Simulation summary

formula, space group, system, method, net magnetic moment [μB/atom]
Ti3FeRh2, P4/mmm, on the lattice of Zr3FeRh2, PBEsol+SOC, 0.14
IrClBr3, Cc, -, rVV10, 0.11
Cu2MoBr6, "R-3, rhombohedral", under biaxial strain of -2.4% in the (0001) plane, DFT-r2SCAN, 0.22
TiZrCrRu, "P4mm, tetragonal", -, WC, 0.37